Computed values

According to DFT-r2SCAN, the Mn-Si pair (Mn on Cu's site and Si on Cu's site) in Cu in Fm-3m (108-site supercell, 4.40 Å apart, on lattice sites 4.37 Å apart, sharing 2 host neighbours) (remark: this method missed its lab check on indium's pairs in Cu and Ag) has a pair binding energy (positive when binding is favorable) of 0.000 eV.

At the r2SCAN+rVV10 level, the band of the O-H stretch of hydrogen-bonded OH bonded to two Al (the lower in wavenumber of 2 such; one mode per cell) at the reacting site before the step O-SiMe3* + AlMe3 → O-AlMe2* + SiMe4 (earlier: SiMe3(NMe2) binds at O-H and loses NMe2 as HNMe2) on hydroxylated α-Al2O3(0001) (15.3 bridging OH/nm²) (1.4 nm² cell) shows an average interatomic distance in the bonds that stretch of 0.973 Å, a longitudinal Cartesian force constant between the bonded atoms of 44.0 eV/Å² and a H···O H-bond distance of 2.09 Å.